WC run on NiCuAg₂ in Cmm2, periodic 2/2 multilayer finished: density of states within about 0.4 eV of the Fermi energy = 0.697 states/eV per atom
HISS run on NbTaTi₂ in P2₁/m, periodic 2/2 multilayer finished: density of states within about 0.4 eV of the Fermi energy = 0.937 states/eV per atom
LDA (VWN) run on 1T-TaS₂ finished: density of states within about 0.4 eV of the Fermi energy = 0.472 states/eV per atom
DFT-PBEsol run on TiHfY₆O₂ in Pmma, periodic 2/2 multilayer finished: density of states within about 0.4 eV of the Fermi energy = 1.160 states/eV per atom
vdW-DF-C09 run on NiHf₄ in I4/mmm finished: density of states within about 0.4 eV of the Fermi energy = 1.047 states/eV per atom
OFR2 run on Mo₂AsP in Pmm2, periodic 3/3 multilayer finished: density of states within about 0.4 eV of the Fermi energy = 0.452 states/eV per atom
DFT (r2SCAN) run on ScNbCN in P-6m2, 2 + 2 superlattice finished: density of states within about 0.4 eV of the Fermi energy = 0.323 states/eV per atom
HISS+SOC run on AlV₄W in F4̄3m finished: density of states within about 0.4 eV of the Fermi energy = 0.792 states/eV per atom
DFT (r2SCAN) run on Sb in I41/amd finished: density of states within about 0.4 eV of the Fermi energy = 0.530 states/eV per atom
rMS-RPBEl run on CuRuMg₂ in P4/mmm finished: density of states within about 0.4 eV of the Fermi energy = 0.465 states/eV per atom
hybrid DFT (HSE06) run on La2VWN4 in Pmma, 2 + 2 superlattice finished: density of states within about 0.4 eV of the Fermi energy = 0.277 states/eV per atom
DFT-PBEsol run on Pt₃Al₃Ti₂ in R3̄m, periodic 2/2 multilayer (remark: doubtful: the average over energy may be far from the value at the Fermi level itself, and can even change the other way) finished: density of states within about 0.4 eV of the Fermi energy = 0.627 states/eV per atom
DFT-PBEsol run on Cd₂TeSSe₄ in C2/m, periodic 2/2 multilayer (remark: doubtful: the k-mesh, or the interpolation on it, may be too coarse) finished: density of states within about 0.4 eV of the Fermi energy = 0.172 states/eV per atom
DFT-PBEsol run on InHf₂Mg in P4/mmm finished: density of states within about 0.4 eV of the Fermi energy = 0.823 states/eV per atom
WC run on NiAg in Cmmm finished: density of states within about 0.4 eV of the Fermi energy = 1.121 states/eV per atom, DOS spin polarization near EF = -49.68 %, maximum site-projected spin moment = 0.491 μB
DFT (LDA) run on InAuAg₂ in P3m1 finished: density of states within about 0.4 eV of the Fermi energy = 0.229 states/eV per atom, GH = 29.55 GPa, VRH-averaged elastic modulus E = 82.00 GPa, elastic stiffness c11 = 156.7 GPa, elastic stiffness c12 = 110.1 GPa, elastic stiffness c13 = 94.62 GPa
DFT (LDA) run on CoMnN₂ in P4̄m2, periodic 4/4 multilayer finished: density of states within about 0.4 eV of the Fermi energy = 0.798 states/eV per atom
r2SCAN+rVV10 run on NbHfSeSTe₂ in P3m1, periodic 2/2 multilayer finished: density of states within about 0.4 eV of the Fermi energy = 0.445 states/eV per atom, GH = 23.09 GPa, VRH-averaged elastic modulus E = 56.26 GPa, elastic stiffness c11 = 103.6 GPa, elastic stiffness c12 = 20.84 GPa, elastic stiffness c13 = 11.28 GPa
DFT (r2SCAN) run on InMg₂Pt₃ in P4/mmm finished: density of states within about 0.4 eV of the Fermi energy = 0.264 states/eV per atom
hybrid DFT (HSE06) run on Pd₂Cu₂Ni₃Mo in Pmm2, periodic 1/1 multilayer finished: density of states within about 0.4 eV of the Fermi energy = 0.614 states/eV per atom
r2SCAN+rVV10 run on Ni₃Cu₃C₂ in R32, periodic 1/1 multilayer (remark: doubtful: the average over energy may be far from the value at the Fermi level itself, and can even change the other way) finished: density of states within about 0.4 eV of the Fermi energy = 0.346 states/eV per atom
hybrid DFT (HSE06) run on In₂SeS in P4/nmm, periodic 4/4 multilayer (remark: doubtful: the k-mesh, or the interpolation on it, may be too coarse) finished: density of states within about 0.4 eV of the Fermi energy = 0.353 states/eV per atom
DFT (r2SCAN) run on MoWN2 in P-6m2, 1 + 1 superlattice finished: density of states within about 0.4 eV of the Fermi energy = 0.542 states/eV per atom
DFT-PBEsol run on Rh₃GdC in Pm3̄m finished: density of states within about 0.4 eV of the Fermi energy = 0.303 states/eV per atom, DOS spin polarization near EF = -2.07 %, maximum site-projected spin moment = 6.795 μB